{"formula": "cubic lanthanum titanium trioxide", "xc": "r²SCAN+rVV10", "bulk elastic modulus [GPa]": 205}
{"formula": "HfTe", "sg": "P4/nmm, tetragonal", "xc": "r²SCAN", "bulk elastic modulus [GPa]": 44}
{"formula": "KCuO", "sg": "I4/mmm, tetragonal", "xc": "r²SCAN", "bulk elastic modulus [GPa]": 35}
{"formula": "FeCoSn4", "sg": "I422, tetragonal", "xc": "r²SCAN", "bulk elastic modulus [GPa]": 83}
{"formula": "HfTi7N8", "sg": "Fm-3m, cubic", "xc": "r²SCAN", "bulk elastic modulus [GPa]": 291}
{"formula": "Ce2Co12Ge7", "sg": "P-6, hexagonal", "xc": "r²SCAN", "bulk elastic modulus [GPa]": 143}
{"formula": "Ti2NiB2", "sg": "P4/mbm, tetragonal", "xc": "r²SCAN", "bulk elastic modulus [GPa]": 227}
{"formula": "InAl7Ta16O48", "sg": "Fmmm, orthorhombic", "xc": "r²SCAN", "bulk elastic modulus [GPa]": 252}
{"formula": "SrAcRh", "sg": "Pmmn, orthorhombic", "xc": "r²SCAN", "bulk elastic modulus [GPa]": 22}
{"formula": "α-Sr2CrO4", "sg": "I4/mmm, tetragonal", "xc": "r²SCAN", "bulk elastic modulus [GPa]": 143}
{"formula": "Ba3Al2Sn2", "sg": "Immm", "xc": "r²SCAN", "bulk elastic modulus [GPa]": 33}
{"formula": "CoPt2", "sg": "I4/mmm, tetragonal", "xc": "r²SCAN", "bulk elastic modulus [GPa]": 239}
{"formula": "Ho5Os2Te2", "sg": "Cmce, orthorhombic", "xc": "r²SCAN", "bulk elastic modulus [GPa]": 72}
{"formula": "ZrNbC2", "sg": "R-3m", "xc": "GGA-PBEsol", "bulk elastic modulus [GPa]": 279}
{"formula": "LaMg3Ag2", "sg": "P6/mmm, hexagonal", "xc": "r²SCAN", "bulk elastic modulus [GPa]": 53}
{"formula": "Ta2NbC2", "sg": "R-3m, rhombohedral", "xc": "r²SCAN", "bulk elastic modulus [GPa]": 278}
{"formula": "ferrous aluminate (FeAl2O4)", "sg": "Fd-3m, cubic", "xc": "r²SCAN", "bulk elastic modulus [GPa]": 208, "measured": "bulk modulus 210.3 GPa (spinel, 298 K, adiabatic, ultrasonic pulse)"}
{"formula": "MgZn4Se5", "sg": "P3m1, trigonal", "xc": "r²SCAN", "bulk elastic modulus [GPa]": 61}
{"formula": "La3BiO7", "sg": "Cmcm, orthorhombic", "xc": "r²SCAN+rVV10", "bulk elastic modulus [GPa]": 139}
{"formula": "SiS4O14", "sg": "P2_1/c, monoclinic", "xc": "r²SCAN", "bulk elastic modulus [GPa]": 4}
{"formula": "Sb8Te9", "sg": "R-3m, rhombohedral", "xc": "r²SCAN", "bulk elastic modulus [GPa]": 24}
{"formula": "Mn5Co6Ge", "sg": "Immm, orthorhombic", "xc": "r²SCAN", "bulk elastic modulus [GPa]": 207}
{"formula": "Zr4CN3", "sg": "Cmmm", "xc": "r²SCAN", "bulk elastic modulus [GPa]": 255}
{"formula": "Y5Ga2Sb", "sg": "I4/mcm, tetragonal", "xc": "r²SCAN", "bulk elastic modulus [GPa]": 61}